Formula; Symmetry; Functional; Formation energy [eV/atom]; observed
perovskite LaNiO3; R-3c; r2SCAN meta-GGA; -2.49; -
Bi2Ga3Te6; P-3m1; r²SCAN+rVV10; -0.32; -
Mg3AsN; Cmcm; r²SCAN+rVV10; -0.72; -
InTe2; P-3m1; r2SCAN meta-GGA; -0.23; -
SrNb2O6 (strontium metaniobate); Pbcn; r²SCAN+rVV10; -3.16; -
NbWO5(OH); P1; r²SCAN+rVV10; -2.33; -
Be7P2Se4; P63/mmc; r²SCAN+rVV10; -0.65; -
La2URu3; P63/mmc; r2SCAN meta-GGA; -0.46; -
Cd2CSe2Br4; P2/m; r²SCAN+rVV10; -0.45; -
Ba2BiRhO6; Fm-3m; r2SCAN meta-GGA; -1.86; -
galena (lead sulphide); Fm-3m; r2SCAN meta-GGA; -0.67; formation enthalpy = -100 kJ/mol (298 K)
Pd2CuAgH2; Cmmm; r2SCAN meta-GGA; -0.06; -
Li4Mg2Pd3Si3; P3m1; r2SCAN meta-GGA; -0.52; -
Li2BaGeS4; I-42m; vdW-DF-cx; -1.34; -
Ru3IrAs12; R-3; r2SCAN meta-GGA; -0.29; -
TlBiSb; P-6m2; r2SCAN meta-GGA; 0.06; -
RaBaBi; P4/nmm; r²SCAN+rVV10; -0.94; -
YIrP; I41md; r2SCAN meta-GGA; -1.35; -
PtAg3; Pm-3m; r2SCAN meta-GGA; -0.02; -
InAlO3; R3c; r2SCAN meta-GGA; -2.52; -
CsK2As7P4; P1; r²SCAN+rVV10; -0.32; -
SbBr3 (antimony tribromide); Pnma; r²SCAN+D3; -0.67; SbBr3 (orthorhombic): formation enthalpy = -259.4 kJ/mol (298 K)
TlCa2SbTe4; Cmmm; r²SCAN+rVV10; -1.07; -
KI3Br3; P1; r²SCAN+rVV10; -0.59; -